Compound  Symmetry  System  Method  Remark  Result
surface reaction CH3C(CH2)CH3_ads → CH3C(CH2)CH2_ads + H_ads on NiAl(110), Al/Ni termination  -  -  harmonic transition-state theory on rev-vdW-DF2  this method missed its lab check on barriers  decadic logarithm of the forward rate coefficient in s⁻¹ at 200 °C 3.7; decadic logarithm of the forward rate coefficient in s⁻¹ at 300 °C 5.1; decadic logarithm of the forward rate coefficient in s⁻¹ at 400 °C 6.1; log10 of the reverse rate coefficient in s⁻¹ per surface site at 300 °C, for unit coverages of the reacting species 7.8; reactive sticking coefficient at 300 °C (log10) -6.6
clean Ru(0001)  -  N atom (in C8H20N2Si; bonded to H, C and Si, and to Ru of the surface) of reacted SiH2(NHtBu)2 (split into C8H21N2Si (on Ru) and H (on Ru)), coverage 0.63 × 10¹⁴ cm⁻²  r²SCAN ΔSCF on r²SCAN+rVV10 geometries  its lab check passed, but had no case like this; other products may be lower  nitrogen 1s electron binding energy below the Fermi level after calibration against a single experimental peak 398.48 eV
H2* dissociation to 2 H* on Ir(111) pre-covered with 23.3 B atoms/nm²  -  supercell area of 1.03 nm²  harmonic transition-state theory on RPBE//rev-vdW-DF2  the search may have missed a lower arrangement of the layer  decadic logarithm of the forward rate coefficient in s⁻¹ at 200 °C 6.8; decadic logarithm of the forward rate coefficient in s⁻¹ at 300 °C 7.4; decadic logarithm of the forward rate coefficient in s⁻¹ at 400 °C 7.8; log10 of the reverse rate coefficient in s⁻¹ per surface site at 300 °C, for unit coverages of the reacting species 0.1; reactive sticking coefficient at 300 °C (log10) -5.0
LaNiSn2  Cmcm, orthorhombic  lattice constants a < c < b  r²SCAN  -  cell parameter a 4.529 Å; lattice constant b 18.286 Å; lattice constant c 4.553 Å